When In5As2P3 [R3m] is calculated with GGA-PBEsol, the softest optical mode frequency at q = 0 (negative if unstable) is 33.73 cm^-1.

When Ta2WTi [Fm-3m] is calculated with GGA-PBEsol, the electronic density of states near the Fermi level (within about 0.2 eV) is 1.437 states/eV per atom and the mean Fermi speed is 4.681 10⁵ m/s.

We ran BEEF-vdW on hafnium monosulfide (HfS) [I4_1md] (-3% biaxial strain parallel to (001), zero out-of-plane strain) and found that its strain energy is 40.06 meV atom⁻¹ and its mean biaxial stress (tension positive) is -13.11 GPa.

When PbSi7C8 [F-43m] is calculated with r²SCAN, the conduction-band effective mass is 0.45 m₀.